{"formula": "the reactant complex of the gas-phase protolysis ScCl3 + CH3C(O)OH → Sc(CH3C(O)O)Cl2 + HCl", "case": "singlet", "xc": "ωB97X-D3(BJ)", "scissile Sc–Cl bond distance [Å]": 2.36, "Mayer bond index of the Sc-Cl bond that the reaction cleaves": 0.83, "scissile H–O bond distance [Å]": 1.00, "Mayer bond index of the H-O bond that the reaction cleaves": 0.86, "Sc–O distance (bond formed in the reaction) [Å]": 2.09, "Mayer bond order of the new Sc–O bond made by the reaction": 0.39}